Computed values

r2SCAN with independent particles and HSE06's gap, at 450 nm gives Zn2Ti3O8 (P63mc) (gap: HSE06, wavelength: 450, thickness: 500) a refractive index at 450 nm, if that lies below the direct gap of 2.329 and a birefringence at 450 nm, if that lies below the direct gap of 0.237.
r²SCAN predicts that Sc3Cu2Ga (P-3m1) has a net magnetic moment of 0.00 μB/atom.
r²SCAN gives orthorhombic AlAg₄Ca (Cmmm, no. 65) a formation energy of -0.22 eV/atom.
r2SCAN+rVV10 gives orthorhombic In₄BaSe₇ (Pmn2₁, no. 31) a lattice thermal conductivity in its best direction at 300 K by the Boltzmann equation in r2SCAN of 0.47 W/(m K).
HSE06, on the structure from r2SCAN+U predicts that tetragonal V₂CoNa₂O₇ (P4̄2₁m, no. 113) has an electronic permittivity of 3.11.
r2SCAN, quasi-harmonic to first order predicts that cubic GaSc₃C (Pm3̄m, no. 221) has a mean linear thermal expansion at 300 K by r2SCAN of 7.8 10⁻⁶/K, a mean linear thermal expansion from 300 to 1000 K by r2SCAN of 8.71 10⁻⁶/K, a mean Grüneisen parameter at 300 K by r2SCAN of 1.23 and a thermal pressure coefficient at 300 K by r2SCAN of 2.46 MPa/K.
r²SCAN predicts that trigonal barium zincate (P3₁21, no. 152) has an electronic permittivity of 3.87, a lowest optical vibration at Γ of 76 cm⁻¹ and a highest vibration at Γ, with the longitudinal shift of 629 cm⁻¹.
r²SCAN gives Li3Ag6In (P21/m) a bulk modulus of 63 GPa.
r2SCAN+rVV10 gives ScTe2 (Immm) a calculated band gap of 0.00 eV.
r2SCAN+rVV10 gives orthorhombic PtLa₂O₄ (Cmce, no. 64) a density of 8.45 g/cm³, an energy above competing phases of 40 meV/atom and a cohesive energy of 6.57 eV/atom.
HSE06 predicts that rhombohedral Zr₇Sr₂O₁₆ (R3̄, no. 148) has a volume of 12.7 Å³/atom.
r²SCAN predicts that Gd₃Ga₅O₁₂ garnet has a calculated band gap of 4.05 eV. Measurements on it find a band gap of 5.7 eV (garnet, 298 K).
r2SCAN+rVV10 predicts that tetragonal In₂CuPS₂ (I4̄m2, no. 119) has a net magnetic moment of 0.00 μB/atom.
HSE06+D3 predicts that orthorhombic Cu₃SbSe₃ (Pnma, no. 62) has a calculated least direct gap of 1.67 eV, a density of 6.65 g/cm³ and an energy above competing phases of 5 meV/atom.
r2SCAN+rVV10 gives RuMo2Se4 (P-1) a volume of 21.2 Å³/atom.
r²SCAN gives the (110) facet of cubic AlNi₇ (Fm3̄m, no. 225) a work function of 4.46 eV.